First-principles data

Formula	Symmetry	Functional	Result
BaNO3Cl	Pnma	DFT (r2SCAN)	second-order elastic constant C11 43.1 GPa; second-order elastic constant C12 28.8 GPa; second-order elastic constant C13 26.4 GPa; second-order elastic constant C22 71.2 GPa; second-order elastic constant C23 30.6 GPa; second-order elastic constant C33 50.2 GPa
Pd4TiHf	C2/m	DFT (r2SCAN)	second-order elastic constant C46 -6.3 GPa